Simulation summary

rev-vdW-DF2 gives Sn[N(CH3)2]4 on the clean Pd(111) surface (undissociated, 0.95 molecules/nm²) (remark: partly dissociated, with a bond stretched by over 18%) a shortest Sn_ads–Pd_surf bond distance of 2.70 Å.